Simulation summary

- defect chalcopyrite MnGa2S4: DFT (LDA) E_f -0.77 eV/atom
- MgCdS2 (P3m1), uniaxial strain ∥ [1-100]: -3%, transverse dimensions constant: DFT (PBEsol) (remark: without LO-TO splitting) top zone-centre optical mode 348 cm⁻¹